Computed values

* NbHf5 (Pmm2, orthorhombic): GGA-PBEsol density of states within about 0.2 eV of the Fermi energy 0.895 states/eV per atom
* CoTa (P-6m2, hexagonal): LDA density of states within about 0.2 eV of the Fermi energy 1.546 states/eV per atom, avg. Fermi velocity v_F 2.822 10⁵ m/s, spin polarization ratio near the Fermi energy -9.66 %, max. atomic spin moment m_s 0.456 μ_B
* Nb4AsP3 (C2, monoclinic), ε_biax = -1% in the (010) plane: GGA-PBEsol (remark: doubtful) density of states within about 0.2 eV of the Fermi energy 0.126 states/eV per atom
* NiAgAsCl (R3m, rhombohedral), 5 GPa: GGA-PBEsol density of states within about 0.2 eV of the Fermi energy 0.584 states/eV per atom, avg. Fermi velocity v_F 3.150 10⁵ m/s
* eta-Hf3N2 (R-3m), -2% biaxial strain in the (0001) plane: GGA-PBEsol density of states within about 0.2 eV of the Fermi energy 0.361 states/eV per atom, strain energy 15.84 meV per atom, half-trace of the in-plane stress tensor (compression negative) -9.554 GPa
* InLi2Sb (P4/mmm, tetragonal), ε_biax = +0.8% in the (001) plane: GGA-PBEsol density of states within about 0.2 eV of the Fermi energy 0.291 states/eV per atom, avg. Fermi velocity v_F 9.958 10⁵ m/s
* AlCuAg (Imm2, orthorhombic): SCAN density of states within about 0.2 eV of the Fermi energy 0.214 states/eV per atom, avg. Fermi velocity v_F 11.44 10⁵ m/s
* rock-salt YAs (Fm-3m): GGA-PBE density of states within about 0.2 eV of the Fermi energy 0.112 states/eV per atom
* CuGaOTe (R3m), at 2 GPa: GGA-PBE density of states within about 0.2 eV of the Fermi energy 0.391 states/eV per atom
* ReSnS4 (P-6m2, hexagonal): LDA density of states within about 0.2 eV of the Fermi energy 0.390 states/eV per atom
* hcp rhenium (P6_3/mmc, hexagonal), 5 GPa: optB88-vdW density of states within about 0.2 eV of the Fermi energy 0.868 states/eV per atom, avg. Fermi velocity v_F 5.606 10⁵ m/s
* manganese telluride (P6_3/mmc, hexagonal), 3 GPa: PW91 (remark: doubtful) density of states within about 0.2 eV of the Fermi energy 0.475 states/eV per atom
* MoVSSe3 (P3m1), +2% biaxial strain in the (0001) plane, other dimensions held: PBE+D3(BJ) density of states within about 0.2 eV of the Fermi energy 0.314 states/eV per atom, spin polarization ratio near the Fermi energy -53.49 %, max. atomic spin moment m_s 0.777 μ_B, strain energy 9.595 meV per atom, half-trace of the in-plane stress tensor (compression negative) 3.999 GPa
* NiCoSi2 (Pmn2_1, orthorhombic), in the unit cell of PtNiSi2: LDA density of states within about 0.2 eV of the Fermi energy 0.388 states/eV per atom
* Pt4ZrSr (F-43m, cubic), ε_biax = +0.75% in the (110) plane: GGA-PBE density of states within about 0.2 eV of the Fermi energy 0.470 states/eV per atom
* MoW2GeSi5 (Cm, monoclinic), ε_biax = +3% in the (001) plane: LAK density of states within about 0.2 eV of the Fermi energy 0.077 states/eV per atom